crystal, space group, case, theory, remark, result
monoclinic hafnium oxide, P2₁/c, "Si–Cu defect pair (Si_Hf–Cuᵢ), charge 0, spin 1/2, about C1 symmetry, nucleus: O with 1 Si at 1.64 Å and 2 Hf at 2.10 to 2.17 Å, 3.36 Å from the atom with the most spin", r2SCAN on HSE06 geometries, -, nuclear quadrupole coupling constant of ¹⁷O -2.61 MHz; atomic spin population (Voronoi partitioning) 0.038 electrons
α-Al2O3, R-3c, "Cr on Al's site, charge +2, spin 1/2, about C1 symmetry, nucleus: O with 1 Cr at 1.82 Å and 3 Al at 1.92 to 2.07 Å, 1.82 Å from the atom with the most spin", PBEsol on HSE06 geometries, "the sign means little, as η is near 1", nuclear quadrupole coupling constant of ¹⁷O 3.39 MHz